Computed values

* AlIn4P4Sb (100) in Imm2, orthorhombic, 8.4 Å thin film: HSE06 electron affinity χ 3.75 eV
* Ag2O3 in Fdd2, orthorhombic, Ir-on-Ag substitution, 1/12 substitution: r²SCAN+rVV10+SOC (remark: doubtful: it includes the strain energy of another functional's geometry) ΔE_sub -1.79 eV
* Sn2VBaF8 (010) in P-1, triclinic, 11.0 Å thin film: PBEsol γ_surf 0.11 J/m^2
* Mg3Hf2 in R-3m, (11-20) surface, 6.3 Å film: PBEsol E_vac − EF 3.38 eV
* CuFrO2 in Cmcm, orthorhombic: r2SCAN (remark: doubtful) mh* (harmonic average over directions) 3.425 m_0
* BiRu2Sc (110) in Fm-3m, cubic, 6.8 Å thin film: HSE06 theoretical band gap 0.00 eV
* CsCl-type AlOs (110), 12.7 Å thin film: r2SCAN DOS within ~0.2 eV of EF 0.799 states/eV per atom
* MnMg2I6 in P-31m, trigonal, free-standing 2D crystal, 1 ML: HISS largest on-site spin moment 4.734 μB